First-principles data

monoclinic barium titanium oxide (Ba3Ti3O8) (space group C2/m), (001) surface
functional: RPBE
adsorption energy of H by RPBE: -0.35 eV
adsorption energy of N by RPBE: -0.61 eV
adsorption energy of H less that of N by RPBE: 0.26 eV